| Crystal | System | Functional | Remark | H-O distance at the transition state (a bond that the reaction forms) [Å] | O-H distance at the transition state (a bond that the reaction breaks) [Å] | Al-O distance at the transition state (a bond that the reaction breaks) [Å] | Lower bound on the transition state's imaginary frequency [cm-1] |
|---|---|---|---|---|---|---|---|
| a-SiO2 surface, OH coverage 4.1 nm⁻² | reaction O-H* + (O)2Al(OiPr)* → (O)3Al* + iPrOH (later ligand exchange; following O-H* + AlMe2(OiPr) → O-AlMe(OiPr)* + CH4 and then O-H* + O-AlMe(OiPr)* → (O)2Al(OiPr)* + CH4; the grafted Al is bonded to two O, one OH and one Si of the surface), A = 1.45 nm² per surface cell | r2SCAN+rVV10 | one patch of a glass that a learned potential made | 1.08 | 1.44 | 1.81 | 617 |